r2SCAN predicts that an In atom (bonded to 6 O at 2.07 to 2.22 Å) in am-InGaZnO$_4$ (pristine, quenched model 6) (remark: such values missed their lab check, which had only other elements; a learned potential made the glass) has a ¹¹⁵In C_Q of 168 MHz and an EFG asymmetry parameter η of 0.82.